r2SCAN+rVV10 predicts that a 2D slab of trigonal ScGe₂SbS₅ [P3m1] (number of layers: 1) has a mean nearest-neighbor separation of 2.626 Å, a geometric thickness (center to center of the outermost atoms) of 12.40 Å and an a-axis lattice constant of 3.803 Å.

GGA-PBEsol gives baddeleyite-type HfO₂(001) surface (thickness t = 7.8 Å) (remark: doubtful: the cells may differ in a second way, such as a distortion that only some of them made, so their differences needn't come from the stated change) a mean nearest-neighbor separation of 1.988 Å and a separation of the closest pair of atoms of 1.967 Å.

GGA-PBEsol gives tetragonal NbP(110) surface [I4₁md] (thickness t = 8.2 Å) a mean nearest-neighbor separation of 2.461 Å, an extent of the slab's atomic coordinates along the surface normal of 7.149 Å and a separation of the closest pair of atoms of 2.381 Å.

GGA-PBE gives the (110) surface of VCo2Sn [Fm-3m] (4.3 Å film) (remark: doubtful) a mean nearest-neighbor separation of 2.385 Å, an extent of the slab's atomic coordinates along the surface normal of 2.914 Å and a separation of the closest pair of atoms of 2.285 Å.